Simulation summary

At the r2SCAN meta-GGA level, Sr₂Au₆ZnGe in C2/m, No. 12 shows an average atomic basin volume of strontium from Bader analysis of 19.7 Å³, an average atomic basin volume of gold from Bader analysis of 26.4 Å³, an average atomic basin volume of zinc from Bader analysis of 14.3 Å³ and an average atomic basin volume of germanium from Bader analysis of 18.4 Å³.